{"formula": "SrHgSn", "sg": "P6₃mc, #186", "case": "r2SCAN structure", "xc": "r2SCAN + SOC + Boltzmann transport with a constant mean free path", "remark": "not checked against measurements; its Fermi surface is small, so slight doping could change this greatly", "transverse orbital magnetoresistance Δρ/ρ (averaged over three axes, with field times mean free path at 100 T nm) [%]": 6.6, "transverse orbital magnetoresistance Δρ/ρ (averaged over three axes, with field times mean free path at 1000 T nm) [%]": 210, "longitudinal orbital magnetoresistance Δρ/ρ (averaged over three axes, with field times mean free path at 100 T nm) [%]": 2.2, "longitudinal orbital magnetoresistance Δρ/ρ (averaged over three axes, with field times mean free path at 1000 T nm) [%]": 28}
{"formula": "bare Ta(110)", "case": "etch step HCl(g) → Cl (on 3 Ta) + H (on 3 Ta) (HCl breaking its H-Cl bond), 1.23 nm² cell", "xc": "rev-vdW-DF2//r2SCAN+rVV10", "remark": "not checked against measurements", "reaction energy (from the separated reactants to the product) [eV]": -3.42}
{"formula": "(210) surface of rock salt (Fm-3m) MgO", "case": "bare, lowest termination found", "xc": "r2SCAN+rVV10", "remark": "not checked against measurements", "surface energy [J/m²]": 2.06}
{"formula": "Si", "sg": "Fd-3m", "case": "cleavage through a sheet of interstitial N in the (111) plane, 1.95 N per nm² or 1 per 4 primitive cells of the plane, neutral cell, cut between atomic planes 2.36 Å apart, with N on the relaxed surface after cleaving", "xc": "DFT-r2SCAN", "Bader charge of N [e]": -2.09, "shortest N-Si distance [Å]": 1.632, "height of N above the outermost host atom [Å]": 0.47, "magnetic moment of N [μB]": 0.01}
{"formula": "NiSi₂", "case": "B step edge (close-packed, triangular microfacet) on the (111) face, fluorite structure, unreconstructed, terrace ending in a whole Si-Ni-Si layer, one layer high, from the vicinal (110) surface with terraces 4.4 Å wide, lowest-energy edge termination in PBEsol at midway chemical potentials, whose least coordinated atom is Ni with 6 neighbours, stoichiometric", "xc": "DFT-PBEsol", "remark": "such dipoles came out smaller than the few measured ones", "step dipole moment per period (positive if it lowers the work function) [D]": -0.047}
{"formula": "baddeleyite-type HfO₂", "case": "Fe incorporated on the Hf sublattice (FeHf), net spin 5 μB at charge -1 and 4 μB at charge -2", "xc": "DFT-HSE06", "remark": "from an extrapolated curve; such barriers missed their lab check, and real ones can be far lower", "classical capture barrier from the configuration-coordinate curves (electron capture at charge -1) [eV]": 0.41}
{"formula": "amorphous phase of InGaZnO₄ (270 K/ps quench)", "case": "In atom (bonded to 5 O; to 6 O without the defect; 2.64 Å from the defect) at an O vacancy (charge +2; the missing O was bonded to 2 In and 1 Zn; nearest metals Zn at 2.0 Å, In at 2.0 Å, In at 2.6 Å, Ga at 3.1 Å and Ga at 3.2 Å)", "xc": "HSE06 on r2SCAN geometries", "remark": "such values missed their lab check, which had only other elements; a learned potential made the glass", "quadrupole coupling C_Q of ¹¹⁵In [MHz]": 184}
{"formula": "the aqueous cleavage of the Si-C bond of Si(OH)3-C≡CH (a cluster model of a low-k film, as made or after a plasma) by OH⁻", "case": "3 further explicit waters, etchant at 1 mol/L, associative path", "xc": "LC-ωPBE-D3(BJ)/SMD//B3LYP-D4", "remark": "this method missed its lab check; the change with temperature is unreliable", "log10 of the Eyring rate per bond in s⁻¹ (80 °C, 1 mol/L of etchant)": 4.1}
{"formula": "an extra Mo atom in porous organosilicate glass (SiCOH) with two methyl groups to three Si", "case": "charge +1, Fermi level at mid-gap, mean over cells' lowest sites", "xc": "DFT-r2SCAN", "remark": "not checked against measurements; the glass is a bond-switching model", "solution energy (against bulk Mo) [eV]": 4.46, "solution energy (against a free Mo atom) [eV]": -1.16}
{"formula": "α-cristobalite SiO2(101) with 4.9 single silanols per nm²", "case": "reaction O-SiMe3* + Sn(NMe2)4 → O-Sn(NMe2)3* + SiMe3(NMe2) (inhibitor's displacement; following O-H* + SiMe3(NMe2) → O-SiMe3* + HNMe2; the grafted Si is bonded to one O of the surface), 1.63 nm² cell", "xc": "rev-vdW-DF2//r2SCAN+rVV10", "remark": "not checked against measurements", "adsorption energy before reaction (negative if bound) [eV]": -1.24, "reaction energy (from the separated reactants to the separated products) [eV]": -0.35, "reaction energy (from the separated reactants to the separated products, at the best site found) [eV]": -0.44, "reaction energy (from the separated reactants to the adsorbed products, before desorption) [eV]": -0.03}
{"formula": "pair of neutral Ir and Pb atoms in vacuum", "case": "lowest electronic state found, classical scattering by the repulsive part of the potential, by centre-of-mass energy", "xc": "scalar-relativistic ωB97M-V", "remark": "not checked against measurements", "momentum-transfer cross section (at 100 eV) [Å²]": 6.05, "momentum-transfer cross section (at 300 eV) [Å²]": 4.03, "momentum-transfer cross section (at 1000 eV) [Å²]": 2.38, "momentum-transfer cross section (at 3000 eV) [Å²]": 1.38}
{"formula": "gaseous CaH", "case": "name: calcium monohydride", "xc": "binary-encounter-Bethe (BEB) theory on Hartree-Fock orbitals with an ωB97M-V threshold", "remark": "not checked against measurements", "total electron-impact ionization cross section at 8 eV [Å²]": 1.69, "total electron-impact ionization cross section at 10 eV [Å²]": 2.90, "total electron-impact ionization cross section at 12 eV [Å²]": 4.09, "total electron-impact ionization cross section at 15 eV [Å²]": 5.30, "total electron-impact ionization cross section at 20 eV [Å²]": 6.34, "total electron-impact ionization cross section at 30 eV [Å²]": 6.83}